Calculated properties

Calculations on the aqueous conversion of [FeCl2(OH)(H2O)2] (distorted trigonal bipyramidal, sextet) to [FeCl2(OH)(H2O)] (tetrahedral, sextet) (balanced by liquid water) with PBE0-D3(BJ)/SMD//B3LYP-D4 with no outer waters (remark: not checked against measurements) yield a standard Gibbs free energy change at 25 °C of -3.0 kJ/mol. With PBE0-D3(BJ)/SMD//B3LYP-D4 with no outer waters, we obtain for the aqueous conversion of [TiO(SO4)(H2O)4] (distorted octahedral, singlet, ligand bound by 1 sulfuryl O) to [Ti(SO4)(OH)2(H2O)3] (octahedral, singlet, ligand bound by 1 sulfuryl O) (balanced by liquid water; ligand, in any protonation state: sulfate) (remark: not checked against measurements) a standard Gibbs free energy change at 25 °C of -4.7 kJ/mol. With r²SCAN-D4/SMD//B3LYP-D4 with no outer waters, we obtain for the aqueous conversion of [MoO3(C2O4)]²⁻ (distorted trigonal bipyramidal, singlet, ligand bound by 2 carboxyl O) to [MoO3(C2O4)(H2O)]²⁻ (octahedral, singlet, ligand bound by 2 carboxyl O) (balanced by liquid water; ligand, in any protonation state: oxalate) (remark: not checked against measurements) a standard Gibbs free energy change at 25 °C of 6.2 kJ/mol. With r²SCAN-D4/SMD//B3LYP-D4 with no outer waters, we obtain for the aqueous conversion of [In(C6H5O2)(H2O)5]²⁺ (octahedral, singlet, ligand bound by 1 phenolic O, protonated at phenolic O) to [In(C6H5O2)(H2O)4]²⁺ (octahedral, singlet, ligand bound by 1 phenolic O and 1 phenolic OH, protonated at coordinated phenolic O) (balanced by liquid water; ligand, in any protonation state: catecholate) (remark: not checked against measurements) a standard Gibbs free energy change at 25 °C of -1.4 kJ/mol. Calculations on the aqueous conversion of [Ni(C2H7O7P2)(H2O)5]⁺ (octahedral, triplet, ligand bound by 1 phosphoryl O, protonated at alcohol O and phosphoryl O ×3) to [Ni(C2H7O7P2)(H2O)4]⁺ (octahedral, triplet, ligand bound by 2 phosphoryl O, protonated at alcohol O and phosphoryl O ×3) (balanced by liquid water; ligand, in any protonation state: 1-hydroxyethane-1,1-diphosphonate) with ωB97M-V/SMD//B3LYP-D4 with no outer waters (remark: not checked against measurements) yield a standard Gibbs free energy change at 25 °C of -8.3 kJ/mol. Calculations on the aqueous conversion of [B(C2O4)(OH)(H2O)] (tetrahedral, singlet, ligand bound by 2 carboxyl O) to [B(C2HO4)(OH)2(H2O)] (tetrahedral, singlet, ligand bound by 1 carboxyl O, protonated at carboxyl O) (balanced by liquid water; ligand, in any protonation state: oxalate) with r²SCAN-D4/SMD//B3LYP-D4 with no outer waters (remark: not checked against measurements) yield a standard Gibbs free energy change at 25 °C of 28.3 kJ/mol. Calculations on the aqueous conversion of [MoO2(C2H4NO2)(OH)(H2O)] (distorted octahedral, singlet, ligand bound by 1 O on N and 1 carbonyl O, protonated at amide N) to [MoO2(C2H4NO2)(OH)] (square pyramidal, singlet, ligand bound by 1 O on N and 1 carbonyl O, protonated at amide N) (balanced by liquid water; ligand, in any protonation state: acetohydroxamate) with r²SCAN-D4/SMD//B3LYP-D4 with no outer waters (remark: not checked against measurements) yield a standard Gibbs free energy change at 25 °C of 2.8 kJ/mol. With LC-ωPBE-D3(BJ)/SMD//B3LYP-D4 with no outer waters, we obtain for the aqueous conversion of [Zn(CH2N5)(OH)(H2O)2] (distorted tetrahedral, singlet, ligand bound by 1 ring N) to [Zn(CH2N5)(OH)(H2O)3] (trigonal bipyramidal, singlet, ligand bound by 1 ring N) (balanced by liquid water; ligand, in any protonation state: 5-aminotetrazolate) (remark: not checked against measurements) a standard Gibbs free energy change at 25 °C of 10.3 kJ/mol. With ωB97M-V/SMD//B3LYP-D4 with no outer waters, we obtain for the aqueous conversion of [Zn(C2HO4)(H2O)4]⁺ (octahedral, singlet, ligand bound by 2 carboxyl O, protonated at carboxyl O) to [Zn(C2HO4)(H2O)3]⁺ (trigonal bipyramidal, singlet, ligand bound by 2 carboxyl O, protonated at carboxyl O) (balanced by liquid water; ligand, in any protonation state: oxalate) (remark: not checked against measurements) a standard Gibbs free energy change at 25 °C of 11.5 kJ/mol. With r²SCAN-D4/SMD//B3LYP-D4 with no outer waters, we obtain for the aqueous conversion of [MoO3(C3H2O4)(H2O)]²⁻ (distorted octahedral, singlet, ligand bound by 2 carboxyl O) to [MoO3(C3H2O4)]²⁻ (trigonal bipyramidal, singlet, ligand bound by 2 carboxyl O) (balanced by liquid water; ligand, in any protonation state: malonate) (remark: not checked against measurements) a standard Gibbs free energy change at 25 °C of -3.9 kJ/mol. With ωB97M-V/SMD//B3LYP-D4 with no outer waters, we obtain for the aqueous conversion of [Bi(C2H8N2)(H2O)5]³⁺ (distorted pentagonal bipyramidal, singlet, ligand bound by 2 amine N) to [Bi(C2H9N2)(OH)(H2O)4]³⁺ (pentagonal pyramidal, singlet, ligand bound by 1 amine N, protonated at amine N) (balanced by liquid water; ligand, in any protonation state: ethylenediamine) (remark: not checked against measurements) a standard Gibbs free energy change at 25 °C of 5.6 kJ/mol. Calculations on the aqueous conversion of [In(C2H4NO2)(H2O)4]²⁺ (octahedral, singlet, ligand bound by 1 amine N and 1 carboxyl O) to [In(C2H5NO2)(OH)(H2O)4]²⁺ (octahedral, singlet, ligand bound by 1 carboxyl O, protonated at amine N) (balanced by liquid water; ligand, in any protonation state: glycinate) with LC-ωPBE-D3(BJ)/SMD//B3LYP-D4 with no outer waters (remark: not checked against measurements) yield a standard Gibbs free energy change at 25 °C of 20.4 kJ/mol. Calculations on the aqueous conversion of [In(C3H4N2)(H2O)5]³⁺ (octahedral, singlet, ligand bound by 1 ring N, protonated at ring N) to [In(C3H4N2)(H2O)6]³⁺ (pentagonal bipyramidal, singlet, ligand bound by 1 ring N, protonated at ring N) (balanced by liquid water; ligand, in any protonation state: imidazole) with r²SCAN-D4/SMD//B3LYP-D4 with no outer waters (remark: not checked against measurements) yield a standard Gibbs free energy change at 25 °C of 14.4 kJ/mol. With LC-ωPBE-D3(BJ)/SMD//B3LYP-D4 with no outer waters, we obtain for the aqueous conversion of [CdF(OH)(H2O)3] (distorted trigonal bipyramidal, singlet) to [CdF(OH)(H2O)] (T-shaped, singlet) (water in the balanced reaction taken as liquid) (remark: not checked against measurements; a structure keeps a stray imaginary mode) a standard Gibbs free energy change at 25 °C of 5.6 kJ/mol. Calculations on the aqueous conversion of [Ni(NH3)(OH)(H2O)4]⁺ (octahedral, triplet) to [Ni(NH3)(OH)(H2O)3]⁺ (square pyramidal, triplet) (balanced by liquid water) with PBE0-D3(BJ)/SMD//B3LYP-D4 with no outer waters (remark: not checked against measurements) yield a standard Gibbs free energy change at 25 °C of 4.2 kJ/mol. Calculations on the aqueous conversion of [Cu(C3H4N2)2]⁺ (linear, singlet, ligand bound by 2 ring N, protonated at ring N ×2) to [Cu(C3H4N2)2(H2O)]⁺ (T-shaped, singlet, ligand bound by 2 ring N, protonated at ring N ×2) (balanced by liquid water; ligand, in any protonation state: imidazole) with LC-ωPBE-D3(BJ)/SMD//B3LYP-D4 with no outer waters (remark: not checked against measurements) yield a standard Gibbs free energy change at 25 °C of 14.1 kJ/mol. Calculations on the aqueous conversion of [Co(C2H7O7P2)(H2O)4]⁺ (octahedral, quartet, ligand bound by 2 phosphoryl O, protonated at alcohol O and phosphoryl O ×3) to [Co(C2H7O7P2)(H2O)5]⁺ (octahedral, quartet, ligand bound by 1 phosphoryl O, protonated at alcohol O and phosphoryl O ×3) (balanced by liquid water; ligand, in any protonation state: 1-hydroxyethane-1,1-diphosphonate) with LC-ωPBE-D3(BJ)/SMD//B3LYP-D4 with no outer waters (remark: not checked against measurements) yield a standard Gibbs free energy change at 25 °C of 5.5 kJ/mol. Calculations on the aqueous conversion of [Ni(NO3)3(H2O)3]⁻ (octahedral, triplet, ligand bound by 3 O) to [Ni(NO3)3(H2O)]⁻ (octahedral, triplet, ligand bound by 5 O) (balanced by liquid water; ligand, in any protonation state: nitrate) with r²SCAN-D4/SMD//B3LYP-D4 with no outer waters (remark: not checked against measurements) yield a standard Gibbs free energy change at 25 °C of 7.0 kJ/mol. Calculations on the aqueous conversion of [BiCl5(H2O)]²⁻ (octahedral, singlet) to [BiCl5]²⁻ (square pyramidal, singlet) (water in the balanced reaction taken as liquid) with r²SCAN-D4/SMD//B3LYP-D4 with no outer waters (remark: not checked against measurements) yield a standard Gibbs free energy change at 25 °C of -1.5 kJ/mol. Calculations on the aqueous conversion of [Pb(HPO4)(H2O)3] (distorted pyramidal, with the ion at the apex, singlet, ligand bound by 1 phosphoryl O, protonated at phosphoryl O) to [Pb(HPO4)(H2O)2] (trigonal pyramidal, singlet, ligand bound by 1 phosphoryl O, protonated at phosphoryl O) (balanced by liquid water; ligand, in any protonation state: phosphate) with ωB97M-V/SMD//B3LYP-D4 with no outer waters (remark: not checked against measurements) yield a standard Gibbs free energy change at 25 °C of -5.2 kJ/mol. With ωB97M-V/SMD//B3LYP-D4 with no outer waters, we obtain for the aqueous conversion of [Ti(H3SiO4)(OH)3(H2O)2] (distorted octahedral, singlet, ligand bound by 1 O, protonated at O ×3) to [Ti(H3SiO4)(OH)3] (tetrahedral, singlet, ligand bound by 1 O, protonated at O ×3) (balanced by liquid water; ligand, in any protonation state: silicate) (remark: not checked against measurements) a standard Gibbs free energy change at 25 °C of -5.8 kJ/mol. With r²SCAN-D4/SMD//B3LYP-D4 with no outer waters, we obtain for the aqueous conversion of [Pb(HO2)(H2O2)(OH)] (distorted trigonal pyramidal, singlet, ligand bound by 1 O and 1 OH, protonated at O ×2 and coordinated O) to [Pb(HO2)2(H2O)] (trigonal pyramidal, singlet, ligand bound by 2 O, protonated at O ×2) (balanced by liquid water; ligand, in any protonation state: peroxide) (remark: not checked against measurements) a standard Gibbs free energy change at 25 °C of -0.5 kJ/mol. With PBE0-D3(BJ)/SMD//B3LYP-D4 with no outer waters, we obtain for the aqueous conversion of [Pb(NH3)(H2O)5]²⁺ (distorted pentagonal pyramidal, singlet) to [Pb(NH3)(H2O)4]²⁺ (square pyramidal, singlet) (water in the balanced reaction taken as liquid) (remark: not checked against measurements) a standard Gibbs free energy change at 25 °C of -5.4 kJ/mol. Calculations on the aqueous conversion of [Sn(C6H6O7)(OH)2(H2O)2] (distorted octahedral, singlet, ligand bound by 1 alcohol O and 1 carboxyl O, protonated at carboxyl O ×2) to [Sn(C6H5O7)(OH)(H2O)2] (octahedral, singlet, ligand bound by 1 alcohol O and 2 carboxyl O, protonated at carboxyl O) (balanced by liquid water; ligand, in any protonation state: citrate) with ωB97M-V/SMD//B3LYP-D4 with no outer waters (remark: not checked against measurements) yield a standard Gibbs free energy change at 25 °C of 0.0 kJ/mol.